Formula	Space group	System	Method	Calculated E$_{gap}$ [eV]
Mg$_2$AsN$_3$	Cmc2$_1$	-	HSE06	4.11
GaAsSiS	P3m1	-	GW (G0W0 from HSE06)	1.98
BaAg$_2$SiS$_3$Se	Cm	-	DD-RSH-CAM	2.38
YPd$_2$Ge$_2$	I4/mmm	uniaxial strain ε = +0.5% along [100]	r2SCAN	0.00
Cd$_2$MgZn$_3$S$_2$Se$_4$	P1	-	HSE06	2.38
RbO3Cl	P21/m	-	HSE06	7.51
Cs$_2$SrCaI$_2$Br$_4$	I4/mmm	at the lattice parameters of Cs$_2$SrMnI$_2$Br$_4$	M06-SX	5.42
ZrTiBr8	P2	-	B3LYP+SOC	3.31